DFT results

With r²SCAN, we obtain for BiNbO4 (Cc) a bulk modulus B of 20 GPa.
With r2SCAN+rVV10, we obtain for MgSiAs2 (P3m1) a formation energy per atom of -0.15 eV/atom.
With r²SCAN, we obtain for Hf2TaC (P-3m1) a formation energy per atom of -0.38 eV/atom.
With r2SCAN+U, we obtain for Ni2FeF7 (P-1) a theoretical minimum direct energy gap of 3.34 eV.
Calculations on CaNi4P2 (100) (P42/mnm) (no spin) with r²SCAN yield a work function of 2.71 eV.
With r²SCAN, we obtain for NaZnAlN2 (P2/m) a formation energy per atom of -0.71 eV/atom.
Calculations on PdSiS3 (Pmma) with rev-vdW-DF2 yield an average volume per atom of 20.6 Å^3/atom.
Calculations on Ce2Fe3Ni (R-3m) with r2SCAN+rVV10 yield a magnetic moment per atom of 0.00 μB per atom.
With r²SCAN, we obtain for CaRuO5 (P63/mmc) a magnetic moment per atom of 0.00 μB per atom.
Calculations on K4PbO4 (P-1) with r²SCAN yield a formation energy per atom of -1.41 eV/atom.
Calculations on AlVO4-type AlPO4 (01-1) with r²SCAN yield an IP of 7.19 eV.
With r2SCAN0, we obtain for Ca8La2SmO9 (Cmmm) an average volume per atom of 16.2 Å^3/atom.
Calculations on BaCu2Si2O7 (Pnma) with r²SCAN yield a crystal density of 4.60 g cm⁻³, an energy relative to competing phases of 6 meV/atom and a cohesion energy of 5.62 eV/atom.
With r2SCAN+rVV10, we obtain for Bi2SiSe5 (P-1) a crystal density of 6.17 g cm⁻³, an energy relative to competing phases of 92 meV/atom and a cohesion energy of 3.30 eV/atom.
With r2SCAN+rVV10, we obtain for Pt2SnVSe6 (P3m1) (remark: the magnetic order is undecided) a maximum local moment m_max of 1.57 μ_B, a magnetization of 0.07 T, a magnitude of the spin polarisation of the Fermi-level density of states of 28 % and an E(lowest non-FM order) − E(FM) of 3 meV per magnetic atom.
Calculations on MnFeIn2O6 (P31m) with r2SCAN+U yield a crystal density of 6.19 g cm⁻³ and an energy relative to competing phases of 11 meV/atom.